Calculated properties

compound, system, theory, remark, result
bare (111)B face of GaAs reconstructed with 2×2 periodicity, "reaction Ga(C2H5)3(g) → Ga(C2H5)2* + C2H5* (dissociative adsorption) at two atoms of one trimer (bare As and bare As), A = 1.66 nm² per surface cell", RPBE//r²SCAN+rVV10, r2SCAN+rVV10 missed its lab check on barriers, "Ea from the adsorbed state 1.15 eV; transition state energy with respect to the isolated reactants 1.53 eV; Ea,overall (largest energy increase from any state to a later one) 1.53 eV"
otherwise hydrogen-terminated Ge(001) 2x1 surface, "reaction GeCl4(g) → GeCl3* + Cl* (dissociative adsorption; GeCl3 goes to the Ge atom and Cl to the Sn atom) at the two atoms of one dimer (bare Ge and bare Sn), A = 2.56 nm² per surface cell", RPBE//r²SCAN+rVV10, r2SCAN+rVV10 missed its lab check on barriers; the saddle covers only part of the step, Ea from the adsorbed state 0.11 eV; transition state energy with respect to the isolated reactants 0.42 eV
hydroxylated α-Al2O3(0001) (15.3 bridging OH nm⁻²), "reaction O-H* + (O)2Zr(NMe2)2* → (O)3Zr(NMe2)* + HNMe2 (later ligand exchange; following O-H* + Zr(NMe2)4 → O-Zr(NMe2)3* + HNMe2 and then O-H* + O-Zr(NMe2)3* → (O)2Zr(NMe2)2* + HNMe2; the grafted Zr is bonded to two O and one OH of the surface), in-plane supercell area of 1.37 nm²", r²SCAN+rVV10, this method missed its lab check on barriers, "energy barrier 0.08 eV; Ea,rev (from adsorbed products) 0.98 eV; overall barrier for reaction and desorption, taken as the largest uphill energy difference from any earlier to any later state 1.02 eV"
"H-covered Si0.25Ge0.75(001)-2×1, strained to the lattice of Si (−3.0%)", "reaction H* + H* → H2(g) (recombinative desorption) at neighbouring atoms of two dimers in one row (Si-H and Si-H), in-plane supercell area of 2.36 nm²", r²SCAN+rVV10, this method missed its lab check on barriers; one random arrangement of the alloy, "energy barrier 2.38 eV; Ea,rev (from adsorbed products) 0.04 eV; overall barrier for reaction and desorption, taken as the largest uphill energy difference from any earlier to any later state 2.39 eV"
"diamond(111), with one H on each top C atom", "etch step (*C)3CH + HCl(g) → (*C)3CCl + H2(g) (HCl replacing H), 0.88 nm² cell", r²SCAN+rVV10, this method missed its lab check on barriers; the saddle may be that of another motion, "Ea (from the adsorbed state) 2.84 eV; barrier height relative to the separated reactants 2.69 eV; reverse barrier height measured from the adsorbed product state 2.13 eV; overall reaction barrier, taken as the greatest climb from any state to a later one on the energy profile including desorption 2.84 eV"
H-passivated Ge(111), "reaction GaCl3(g) + H* → GaCl2* + HCl(g) (exchange with a surface group; the two bonds swap partners) at a surface Ge atom, A = 1.25 nm² per surface cell", HSE06-D3(BJ)//r²SCAN+rVV10, not checked against measurements, Ea from the adsorbed state 1.20 eV; transition state energy with respect to the isolated reactants 0.36 eV; activation energy of the reverse reaction starting from the adsorbed products 0.91 eV
bare Ta(110) surface, "reaction OH* → O* + H* (ligand's decomposition on a metal; following H2O → OH* + H), A = 1.23 nm² per surface cell", RPBE//r²SCAN+rVV10, not checked against measurements, reaction barrier 0.66 eV; activation energy of the reverse reaction 2.17 eV
fluorinated wurtzite ZnO(10-10) with 11.9 F/nm², "ligand transfer F* + Ga(NMe2)3 → NMe2* + GaF(NMe2)2, which hands NMe2 to a top Zn atom (originally bonded to 4 F and 1 O), surface area of 1.34 nm² per cell", HSE06-D3(BJ)//r²SCAN+rVV10, "r2SCAN+rVV10 missed its lab check on barriers; a higher saddle may lie on the way; its electronic state is in doubt; the path was followed in a higher electronic state; the surface is metastable, as it has a lower form", "Ea from the adsorbed state 1.75 eV; TS energy relative to separated reactants -0.40 eV; Ea,rev (from the adsorbed products) 0.54 eV"
β-Si3N4(0001) surface with 6.0 NH2/nm² and 6.0 NH/nm², "reaction N-H* + N-B(NH2)2* → (N)2B(NH2)* + NH3 (condensation; following N-H* + BCl3 → N-BCl2* + HCl and then N-BCl2* + NH3 → N-BCl(NH2)* + HCl and then N-BCl(NH2)* + NH3 → N-B(NH2)2* + HCl; the grafted B is bonded to one NH of the surface), in-plane supercell area of 1.50 nm²", RPBE//r²SCAN+rVV10, not checked against measurements; a higher saddle may lie on the way; the saddle covers only part of the step, "energy barrier 1.97 eV; Ea,rev (from adsorbed products) 0.28 eV"
amorphous-state AlOF, "ligand transfer F* + HBr → Br* + HF, which hands Br to a top Al atom (originally bonded to 4 F and 2 O), surface area of 1.39 nm² per cell", RPBE//r²SCAN+rVV10, r2SCAN+rVV10 missed its lab check on barriers; a higher saddle may lie on the way; one site of one small amorphous model; the barrier may be largely the molecule's release from another site; the starting site has a lower form, "Ea from the adsorbed state 0.63 eV; TS energy relative to separated reactants 0.82 eV; Ea,rev (from the adsorbed products) 0.02 eV; effective barrier including desorption, defined as the largest rise from any state to a later state 0.82 eV"
a-SiO2 (4.1 OH/nm²), "reaction O-H* + O-BH2* → (O)2BH* + H2 (later ligand exchange; following O-H* + BH3 → O-BH2* + H2; the grafted B is bonded to one O and one OH of the surface), in-plane supercell area of 1.45 nm²", HSE06-D3(BJ)//r²SCAN+rVV10 with a ωB97M-V cluster correction, r2SCAN+rVV10 missed its lab check on barriers; one patch of a glass that a learned potential made, "energy barrier 1.17 eV; Ea,rev (from adsorbed products) 2.14 eV"
"hydrogenated amorphous silicon, with 10% H (modelled as H12Si108)", "reaction Si-Si + H2S → Si-SH + H-Si of one molecule with one Si-Si bond, at one 2.41 Å bond picked as typical, with the attacked Si bonded to 4 Si, and the leaving Si to 4 Si at angles of 90°, 107° and 118° to the bond", rev-vdW-DF2 on r²SCAN+rVV10 geometries, "barely checked against measurements; a learned potential made the glass; probably about 0.2 eV too low, to judge by coupled cluster on molecules", ΔE‡ relative to the molecule's lowest minimum beside the bond 1.23 eV
pristine (010) facet of β-phase Ga2O3, "etch step *GaF + HF(g) → *GaF-F + H (on 1 O), where F is shared with Ga (HF splitting its H-F bond; once the site has reacted with 1 HF), simulation cell of 1.37 nm²", r²SCAN+rVV10, "not checked against measurements; a barrierless path may exist; a higher saddle may lie on the way; a lower path may exist; a surface atom is also pulled from its site; the molecule first splits at other atoms; the saddle covers only a later part of the step; the surface is metastable, as it has a lower form", forward barrier from the starting geometry of the path 0.62 eV; barrier height relative to the separated reactants -1.04 eV
clean InP(111)A-2×2, "reaction H2O(g) → OH* + H* (dissociative adsorption; OH goes to the In atom and H to the P atom) at two bonded surface atoms (bare In and bare P), 1.80 nm² cell", RPBE//r²SCAN+rVV10, r2SCAN+rVV10 missed its lab check on barriers, Ea from the adsorbed state 1.09 eV; transition state energy with respect to the isolated reactants 0.93 eV; activation energy of the reverse reaction 0.91 eV
Si(100) 2×1 with both atoms of every dimer bearing one Cl, "etch step (*Ge)SiCl3 + *Si-Cl → *Ge-*Si + SiCl4(g), where the two that stay were already bonded before the step (SiCl4 leaving, with a neighbour's Cl; once the site has reacted with 2 Cl2; Ge in place of two of the site's Si neighbours), surface area of 1.18 nm² per cell", r²SCAN+rVV10, this method missed its lab check on barriers; includes the strain of a crowded layer, "activation energy Ea 0.39 eV; Ea,rev (from the adsorbed products) 1.19 eV; effective barrier including desorption, defined as the largest rise from any state to a later state 0.39 eV"
H-passivated InN(0001), "reaction NH3(g) + H* → NH2* + H2(g) (exchange with a surface group; the molecule's H atom bonds to the surface group's H atom, and the rest of the molecule stays on the surface) at a surface In atom, H-covered to 0.75 monolayer, 1.30 nm² periodic surface cell", HSE06-D3(BJ)//r²SCAN+rVV10, not checked against measurements; a higher saddle may lie on the way; the barrier may be largely the molecule's release from another site; the saddle covers only a later part of the step; the saddle may be that of another motion, Ea from the adsorbed state 1.46 eV; transition state energy with respect to the isolated reactants -0.18 eV
bare InAs(110), "etch step (*As)2(*AsH)InF → the surface without it + InF(g) (InF leaving; once the site has reacted with 1 HF), 1.57 nm² cell", HSE06-D3(BJ)//r²SCAN+rVV10, not checked against measurements; it's only for a move to another site; the saddle may be that of another motion, "activation energy Ea 2.42 eV; Ea,rev (from the adsorbed products) 0.82 eV; effective barrier including desorption, defined as the largest rise from any state to a later state 2.70 eV"
(2×1)-reconstructed Si0.5Ge0.5(100) surface with each dimer atom terminated by one chlorine atom, "etch step (*Ge)2SiCl2 + H(g) → (*Ge)SiHCl2 + *Ge• (H• breaking the Si-Ge back bond, from the Si side; once the site has reacted with 1 Cl2), site with one Si having initial d(Si–Cl) = 2.03, 2.09 Å and d(Si–Ge) = 2.37, 2.43 Å, breaking the 2.43 Å bond, cell area 1.22 nm²", RPBE//r²SCAN+rVV10, "r2SCAN+rVV10 missed its lab check on barriers; a lower path may exist; for an etchant aimed at that atom, though a free one may go elsewhere; includes the strain of a crowded layer; one random arrangement of the alloy; semilocal DFT tends to lower or remove radicals' barriers; the saddle may be that of another motion", Ea (from the adsorbed state) 0.20 eV; barrier height relative to the separated reactants 0.29 eV; reverse barrier height 1.82 eV; overall activation barrier ΔE‡ (largest uphill difference between any state and a subsequent one) 0.29 eV
TiN(111) surface with every next-layer N site taken by O and H bound to one O in three, "reaction O-H* + Si2Cl6 → O-Si(SiCl3)Cl2* + HCl (first ligand exchange; SiCl3 = trichlorosilyl), A = 0.93 nm² per surface cell", r²SCAN+rVV10, this method missed its lab check on barriers, "Ea from the adsorbed state 1.01 eV; transition state energy with respect to the isolated reactants 0.29 eV; activation energy of the reverse reaction starting from the adsorbed products 1.18 eV; energetic span of the reaction path, desorption included (largest rise from any state to a later one) 1.01 eV"
Nb(110) with 3.3 F/nm² on the terrace, "etch step *NbF + *F → NbF2(g) (the Nb is an adatom, and takes F from the terrace), surface area of 1.23 nm² per cell", RPBE//r²SCAN+rVV10, not checked against measurements; a higher saddle may lie on the way, "activation energy Ea 0.33 eV; Ea,rev (from the adsorbed products) 0.82 eV"
bare monoclinic HfO2(-111), "reaction WCl5 → WCl4* + Cl* (dissociative adsorption), 1.31 nm² cell", r²SCAN+rVV10, this method missed its lab check on barriers, Ea from the adsorbed state 0.42 eV; transition state energy with respect to the isolated reactants -3.31 eV; activation energy of the reverse reaction 0.62 eV
"fluorinated monoclinic ZrO2(-111), with 18.0 F per nm²", "ligand transfer F* + Zn(C2H5)2 → C2H5* + ZnF(C2H5), which hands C2H5 to a top Zr atom (originally bonded to 5 F and 3 O), 1.33 nm² cell", rev-vdW-DF2//r²SCAN+rVV10, "r2SCAN+rVV10 missed its lab check on barriers; the starting site has a lower form; the surface is metastable, as it has a lower form", "Ea from the adsorbed state 0.88 eV; TS energy relative to separated reactants 0.48 eV; Ea,rev (from the adsorbed products) 0.25 eV; effective barrier including desorption, defined as the largest rise from any state to a later state 1.39 eV"
"Pt(111), with a quarter layer of O in fcc hollows (2×2)", "etch step HCl(g) → Cl (on 1 Pt) + H (on 1 O) (HCl splitting its H-Cl bond, starting over Pt and O), 1.07 nm² cell", RPBE//r²SCAN+rVV10, not checked against measurements; its electronic state is in doubt, "Ea from the adsorbed state 0.16 eV; TS energy relative to separated reactants 0.34 eV; activation energy of the reverse reaction 0.66 eV; Ea,overall (largest rise from any state to a later one) 0.34 eV"
otherwise adsorbate-free GaSb(110) surface, "reaction PHC(CH3)3* → PH* + H* + CH2C(CH3)2(g) (β-hydride elimination; the group's β H atom goes to a surface Sb atom that is three or more bonds from its site) at two bonded surface atoms (Ga-PHC(CH3)3 and Sb-H), A = 1.58 nm² per surface cell", r²SCAN+rVV10, not checked against measurements; a lower path may exist, "forward barrier from the beginning of the reaction path 2.90 eV; activation energy of the reverse reaction starting from the adsorbed products 0.12 eV; energetic span of the reaction path, desorption included (largest rise from any state to a later one) 3.11 eV"
CuCl(110), "ligand transfer Cl* + Hdmae → dmae* + HCl (dmae = 2-dimethylaminoethoxide), which hands dmae to a top Cu atom (originally bonded to 3 Cl), 1.60 nm² cell", HSE06-D3(BJ)//r²SCAN+rVV10, "r2SCAN+rVV10 missed its lab check on barriers; a bond has opened before the start, over an unknown barrier; a lower path may exist; other bonds change too; the saddle may be that of another motion; the whole slab distorted, so it may not be the real surface", Ea from the adsorbed state 2.10 eV
bare ZnS(110) (zinc-blende phase), "etch step (*Cl)(*SH)2ZnCl → the surface without it + ZnCl2(g) (ZnCl2 leaving; once the site has reacted with 2 HCl), surface area of 1.22 nm² per cell", ωB97M-V//r²SCAN+rVV10, not checked against measurements; no saddle was found, activation energy Ea 1.13 eV
pristine In0.5Ga0.5As(110), "etch step (*AsH)(*Cl)GaCl2 → the surface without it + GaCl3(g) (GaCl3 leaving; once the site has reacted with 3 HCl), simulation cell of 1.46 nm²", r²SCAN+rVV10, not checked against measurements; no saddle was found; the alloy is an ordered stand-in, activation barrier 1.62 eV
"hydroxylated MgO(111), with 13.1 bridging OH per nm²", "reaction O-H* + Ti(NMe2)4 → O-Ti(NMe2)3* + HNMe2 (first ligand exchange), 0.91 nm² cell", RPBE//r²SCAN+rVV10, r2SCAN+rVV10 missed its lab check on barriers; a higher saddle may lie on the way; crowded by its periodic images, "activation energy Ea measured from the adsorbed state 1.92 eV; ETS relative to the separated reactants 2.58 eV; Ea,rev (from adsorbed products) 0.86 eV; overall barrier for reaction and desorption, taken as the largest uphill energy difference from any earlier to any later state 2.58 eV"
GeSe2 with an amorphous structure, "reaction Se-Se + CH3OH → Se-OCH3 + H-Se of one molecule with one Se-Se bond, site-averaged over 3 representative bonds", rev-vdW-DF2 on r²SCAN+rVV10 geometries, "barely checked against measurements; a learned potential made the glass; probably about 0.2 eV too low, to judge by coupled cluster on molecules", ΔE‡ relative to the molecule's lowest minimum beside the bond 2.20 eV
amorphous TiSi2O6, "reaction Si-O + NH3 → Si-NH2 + H-O of one molecule with one Si-O bond, at one 1.61 Å bond picked for a low product, with the attacked Si bonded to 4 O, and the leaving O to 1 Si and 1 Ti at an angle of 159° to the bond", r²SCAN+rVV10, "barely checked against measurements; a learned potential made the glass; other bonds change too; probably about 0.2 eV too low, to judge by coupled cluster on molecules; the search is unsure in glasses with a metal; the highest of 3 saddles", ΔE‡ relative to the molecule's lowest minimum beside the bond 0.65 eV
amorphous ZnSnO3, "reaction Sn-O + HF → Sn-F + H-O of one molecule with one Sn-O bond, at the bond with the lowest transition state found", PBE0-D3(BJ) on r²SCAN+rVV10 geometries, "barely checked against measurements; a learned potential made the glass; probably about 0.2 eV too low, to judge by coupled cluster on molecules; the search is unsure in glasses with a metal; the molecule may have easier ways to react; the attacked bond doesn't fully break", ΔE‡ relative to the molecule's lowest minimum beside the bond 0.30 eV
"NH2/OH/NH-terminated a-Si2N2O (1.7, 3.4 and 3.4 groups/nm², respectively)", "etch step (*O)SiF3 + HF(g) → *OH + SiF4(g) (HF breaking the last Si-O back bond, with a neighbouring group of the surface as the proton's relay; once the site has reacted with 2 HF; the site also has a dative bond to *NH2), at the Si initially bonded to F at 1.64, 1.64 and 1.67 Å, N at 1.74 Å and O at 1.77 Å, breaking its 1.77 Å bond, 1.18 nm² cell", HSE06-D3(BJ)//r²SCAN+rVV10, "r2SCAN+rVV10 missed its lab check on barriers; a higher saddle may lie on the way; its edge-sharing tetrahedra may be unusually reactive; one patch of a glass that a learned potential made; one site of one small amorphous model; other bonds change too; the reference surface relaxed to a lower form; the surface is metastable, as it has a lower form", Ea (from the adsorbed state) 1.44 eV; barrier height relative to the separated reactants 0.71 eV; reverse barrier height measured from the adsorbed product state 1.15 eV